Computed values

## AlSbF6 [C2/m]
r²SCAN results
remark: without LO-TO splitting
highest optical phonon frequency at Γ: 614 cm-1

## NaCuC2 [P4/mmm]
r²SCAN results
remark: without LO-TO splitting
highest optical phonon frequency at Γ: 2000 cm-1

## AlNiRuSc [F-43m, #216]
HSE results
remark: without LO-TO splitting
highest optical phonon frequency at Γ: 311 cm-1

## La4N2S3 [C2/c, #15]
GGA-PBEsol results
remark: without LO-TO splitting
highest optical phonon frequency at Γ: 537 cm-1